SiCl4 on hydroxylated wz-ZnO(10-10) (3.0 terminal OH, 3.0 bridging OH, 3.0 H2O per nm²), coverage 0.75 per nm², reacted: split into SiOHCl3 (with OH from the surface, unbound) and Cl (on Zn), 1 Si-Cl bond opened by ωB97M-V//r2SCAN+rVV10 (remark: not checked against measurements; other products may be lower) → reactive adsorption energy from the gas (negative if exothermic) -1.81 eV
Hf(OiPr)4 adsorbed on amorphous SiO2 with 4.1 Si-CH3 per nm², coverage 0.34 per nm², reacted: split into HfC9H21O3 (on O) and C3H7O (on Si), 1 Hf-O bond opened by HSE06-D3//r2SCAN+rVV10 (remark: not checked against measurements; one small patch, and a learned potential made the glass; counts from the monomer, though the vapour can be largely dimers; other products may be lower) → reactive adsorption energy from the gas (negative if exothermic) -1.52 eV
ZrCl4 on the clean rutile TiO2(110) surface, coverage 0.87 per nm², reacted: split into ZrCl3 (on O and Ti) and Cl (on Ti), 1 Zr-Cl bond opened by RPBE-D3//r2SCAN+rVV10 (remark: not checked against measurements; depends on the slab's thickness; other products may be lower) → reactive adsorption energy from the gas (negative if exothermic) -2.32 eV
SiF4 adsorbed on bare rutile SnO2(110), coverage 0.78 per nm², reacted: split into SiF3 (on O and Sn) and F (on Sn), 1 Si-F bond opened by RPBE-D3//r2SCAN+rVV10 (remark: not checked against measurements; depends on the slab's thickness; other products may be lower) → reactive adsorption energy from the gas (negative if exothermic) -1.50 eV
SiCl2 adsorbate on a clean RuAl(110) substrate, coverage 1.00 per nm², reacted: split into SiCl (on Al and Ru) and Cl (on Al and Ru), 1 Si-Cl bond opened by vdW-DF2 (remark: the same calculation in r2SCAN+rVV10 missed its lab check; other products may be lower) → reactive adsorption energy from the gas (negative if exothermic) -2.67 eV
hexafluorobutadiene adsorbed on bare cubic TaN(100), distorted, coverage 0.65 per nm², reacted: split into C4F2 (on N and Ta) and 4 × F (on Ta), 4 C-F bonds opened by rev-vdW-DF2 (remark: the same calculation in r2SCAN+rVV10 missed its lab check; the thin slab distorts; the surface is metastable, as it has a lower form; other products may be lower) → reactive adsorption energy from the gas (negative if exothermic) -8.72 eV
HfCl4 adsorbed on bare CoSi2(111), ending in a Si-Co-Si trilayer, coverage 0.91 per nm², reacted: split into HfCl3 (on Co and Si) and Cl (on Co and Si), 1 Hf-Cl bond opened by r2SCAN+rVV10 (remark: not checked against measurements; other products may be lower) → reactive adsorption energy from the gas (negative if exothermic) -1.61 eV
GaCl3 adsorbed on Si0.5Ge0.5(100)-(2×1), with one H on each dimer atom, coverage 0.82 per nm², reacted: its Ga on 1 Ge, 1 of its Cl on 1 Si, inserted into a surface bond, and in the surface 1 Ge-Si bond opened by rev-vdW-DF2//r2SCAN+rVV10 (remark: not checked against measurements; one random arrangement of the alloy; counts from the monomer, though the vapour can be largely dimers; other products may be lower) → reactive adsorption energy from the gas (negative if exothermic) -0.88 eV
AlMe2Cl adsorbed on bare β-Ga2O3(010), coverage 0.73 per nm², reacted: split into AlCH3Cl (on Ga and O) and CH3 (on Ga), 1 Al-C bond opened by RPBE-D3//r2SCAN+rVV10 (remark: not checked against measurements; counts from the monomer, though the vapour can be largely dimers; the surface is metastable, as it has a lower form; other products may be lower) → reactive adsorption energy from the gas (negative if exothermic) -4.40 eV
AlMe2(OiPr) adsorbed on bare Si(100), with buckled dimers (p(2×2)), coverage 0.85 per nm², reacted: split into AlC4H10O (on Si) and CH3 (on Si), 1 Al-C bond opened by RPBE-D3//r2SCAN+rVV10 (remark: the same calculation in r2SCAN+rVV10 missed its lab check; counts from the monomer, though the vapour can be largely dimers; other products may be lower) → reactive adsorption energy from the gas (negative if exothermic) -2.93 eV
NF3* on hexagonal La2O3(0001) hydroxylated to 10.0 OH per nm², coverage 0.83 per nm², reacted: split into NF2 (unbound) and F (on La), 1 F-N bond opened by r2SCAN+rVV10 (remark: not checked against measurements; one of several forms of this termination; the surface is metastable, as it has a lower form; other products may be lower) → reactive adsorption energy from the gas (negative if exothermic) -0.79 eV
trimethylgallium adsorbed on clean InP(110), coverage 0.68 per nm², reacted: split into GaC2H6 (on P) and CH3 (on In), 1 Ga-C bond opened by RPBE-D3//r2SCAN+rVV10 (remark: the same calculation in r2SCAN+rVV10 missed its lab check; other products may be lower) → reactive adsorption energy from the gas (negative if exothermic) -1.09 eV
AsH3 on clean Ru(0001), coverage 0.99 per nm², reacted: split into As (on Ru) and 3 × H (on Ru), 3 As-H bonds opened by rev-vdW-DF2 (remark: the same calculation in r2SCAN+rVV10 missed its lab check; other products may be lower) → reactive adsorption energy from the gas (negative if exothermic) -4.29 eV
SiH2 on clean W(110), coverage 0.88 per nm², reacted: split into Si (on W) and 2 × H (on W), 2 Si-H bonds opened by vdW-DF2 (remark: the same calculation in r2SCAN+rVV10 missed its lab check; other products may be lower) → reactive adsorption energy from the gas (negative if exothermic) -4.03 eV
GaEt3 adsorbed on bare Mo(110), coverage 0.89 per nm², reacted: split into GaC4H10 (on Mo) and C2H5 (on Mo), 1 Ga-C bond opened by rev-vdW-DF2 (remark: the same calculation in r2SCAN+rVV10 missed its lab check; other products may be lower) → reactive adsorption energy from the gas (negative if exothermic) -2.92 eV
SiCl4 adsorbed on bare Re(0001), coverage 0.95 per nm², reacted: split into SiCl3 (on Re) and Cl (on Re), 1 Si-Cl bond opened by vdW-DF2 (remark: the same calculation in r2SCAN+rVV10 missed its lab check; other products may be lower) → reactive adsorption energy from the gas (negative if exothermic) -1.71 eV